DFT results

uncovered TiN(100) vs. amorphous Si3N4 functionalized with NH2 at 4.3/nm² and NH at 4.3/nm², initial uptake of RuO4 after the inhibitor thiophene (100 Pa; a layer with a one-molecule gap in each cell wherever it stays), precursor at 10 Pa | transition-state theory on optB88-vdW//r2SCAN+rVV10 (no better than guessing on published processes) (remark: r2SCAN+rVV10 missed its lab check on sticking probabilities; first steps on ideal surfaces, not a film's selectivity; one patch of a glass that a learned potential made; the slab has a lower form; this approach missed its lab check on selectivity) | log10 of the uptake rate on TiN(100) over that on Si3N4 at 150 °C 7.9 | log10 of the uptake rate on TiN(100) over that on Si3N4 at 250 °C 7.3